Computed values

low-cristobalite SiO2 (101) facet terminated by single silanols at 4.9/nm², O atom (in ClHO2V; bonded to V) of the adsorbed product of the step O-VOCl2* + H2O → O-VOCl(OH)* + HCl (earlier: VOCl3 binds at O-H and loses Cl as HCl), at a coverage of 0.61/nm²
functional: r2SCAN+rVV10
remark: the product may have lower forms
bond length O-V: 1.57 Å
height above the adsorbate-free surface's top heavy atom: 1.9 Å